Crystal & Space group & Case & Functional & Remark & Surface energy [J/m²] \\
\hline
TiCoAl & Cmcm & (100) surface, 7.7 Å film & MS-PBEl & doubtful: it includes the strain energy of another functional's geometry & 2.18 \\
sodium thallium niobium oxide Na$_2$TlNbO$_4$ & I$\bar{4}$2m, #121 & (100) surface, 5.9 Å thick & r²SCAN & doubtful: it includes the strain energy of another functional's geometry & 0.52 \\
K$_2$CdGeSe$_4$ (001) surface & I$\bar{4}$2m, #121 & 16.9 Å thick & HSE06 & - & 0.69 \\
silver copper oxide AgCuO$_2$ & P2$_1$/c, #14 & (001) surface, 12.0 Å thick & MACE-MPA-0 (machine-learned potential) & - & 0.65 \\